First-principles data

At the r2SCAN+rVV10 level, S2 Sn1 [P-3m1, no. 164] (1T, tension along [2-1-10], other stresses relaxed) (remark: past the first instability in r2SCAN+rVV10) shows a strain energy (at 32.5% tensile strain) of 382.4 meV/atom and a strain energy (at 35% tensile strain) of 417.6 meV/atom. At the r²SCAN level, Al1 Fe1 [Pm-3m, no. 221] (under (112)[-1-11] shear, all other stress components relaxed) (remark: a lower, probably false magnetic state was set aside; run without spin, though a magnetic state lies lower at the highest stress; past the first instability in r2SCAN) shows a strain energy (at 10.5% shear strain) of 33.3 meV/atom, a strain energy (at 14% shear strain) of 57.3 meV/atom, a strain energy (at 17.5% shear strain) of 86.5 meV/atom, a strain energy (at 21% shear strain) of 120.1 meV/atom, a strain energy (at 24.5% shear strain) of 157.5 meV/atom and a strain energy (at 25.6% shear strain) of 169.2 meV/atom. At the r²SCAN level, ZrN [Fm-3m] (in tension along [111], other stresses relaxed) shows a strain energy (at 1% tensile strain) of 1.2 meV/atom, a strain energy (at 2.5% tensile strain) of 7.6 meV/atom, a strain energy (at 5% tensile strain) of 30.2 meV/atom, a strain energy (at 7.5% tensile strain) of 67.2 meV/atom, a strain energy (at 10% tensile strain) of 118.3 meV/atom and a strain energy (at 12.5% tensile strain) of 182.9 meV/atom. At the r²SCAN level, an ordered alloy with Si on 1 of 16 Mo sites in Mo [Im-3m] (neutral Mo15Si cell of symmetry Pm-3m, in tension along [100], other stresses relaxed) shows a strain energy (at 1% tensile strain) of 1.7 meV/atom, a strain energy (at 2.5% tensile strain) of 10.1 meV/atom, a strain energy (at 5% tensile strain) of 38.0 meV/atom, a strain energy (at 7.5% tensile strain) of 80.1 meV/atom, a strain energy (at 10% tensile strain) of 132.3 meV/atom and a strain energy (at 12.5% tensile strain) of 190.2 meV/atom. At the r²SCAN level, ordered Ag-for-W substitution (1 per 16 W sites) in W [Im-3m, no. 229] (uncharged W<sub>15</sub>Ag ordered cell, symmetry Pm-3m, pulled along [100] under uniaxial stress) shows a strain energy (at 15% tensile strain) of 241.8 meV/atom, a strain energy (at 16.3% tensile strain) of 269.4 meV/atom, a strain energy (at 17.5% tensile strain) of 295.5 meV/atom, a strain energy (at 18.1% tensile strain) of 308.4 meV/atom, a strain energy (at 18.8% tensile strain) of 321.1 meV/atom and a strain energy (at 20% tensile strain) of 344.0 meV/atom. According to r²SCAN, N1 Ta1 [P-62m, no. 189] (ε phase, uniaxial tension along [0001], other stresses relaxed) has a strain energy (at 15% tensile strain) of 349.6 meV/atom and a strain energy (at 17.5% tensile strain) of 449.9 meV/atom.